Calculated properties

According to DFT (PBEsol), cubic ScZrRuPt [F-43m] (-1% biaxial strain in the (001) plane) has a near-Fermi-level density of states (DOS, window half-width ≈ 0.2 eV) of 0.703 states/eV per atom, an average electron speed at the Fermi level of 4.438 10⁵ m/s, a strain energy E_s of -1.260 meV atom⁻¹ and an average in-plane stress (tensile positive) of 0.746 GPa.
At the HISS level, orthorhombic NbMoPt4 [Pmmm] shows a near-Fermi-level density of states (DOS, window half-width ≈ 0.2 eV) of 0.380 states/eV per atom.
According to hybrid DFT (HSE06), cubic HfCu3S4 [P-43m] has a near-Fermi-level density of states (DOS, window half-width ≈ 0.2 eV) of 0.891 states/eV per atom.
According to DFT (PBEsol), orthorhombic Au2GeTe3 [Imm2] has a near-Fermi-level density of states (DOS, window half-width ≈ 0.2 eV) of 0.265 states/eV per atom, a G_H of 16.06 GPa, a VRH-averaged elastic modulus E of 44.04 GPa, a ν (Hill average) of 0.371, a longitudinal wave speed c_L in a polycrystal of 3.151 km/s and a polycrystalline shear wave velocity of 1.428 km/s.